Computed values

Q: What does mBEEF give for a (10-10)-oriented hexagonal SrMgGa4 surface (P6/mmm, no. 191) (11.8 Å thick layer) (remark: doubtful: it includes the strain energy of another functional's geometry)?
A: The surface energy σ is 0.86 J m-2.